Simulation summary

Compound	Case	Functional	Remark	E_seg relative to a substitutional site in bulk Rh (negative if bound) [eV]
Mo solute atom at the Σ3 (112) symmetric tilt grain boundary about [1-10] in fcc Rh	substitutional at the most compressed Rh site, one solute per 0.71 nm²	r2SCAN meta-GGA	this method missed its lab check	0.06